{"formula": "amorphous oxide of In and Ga in the atomic ratio 2:1", "case": "metal atom (of those within 4 Å) whose 1s level changes most at an O vacancy (charge +2)", "xc": "LAK on r2SCAN geometries", "remark": "such values missed their lab check, which had only other elements; a learned potential made the glass; some sites include a lasting rearrangement of the glass", "average absolute ¹¹⁵In quadrupole coupling constant C_Q for the 5 sites where In is bonded to 6 O [MHz]": 190}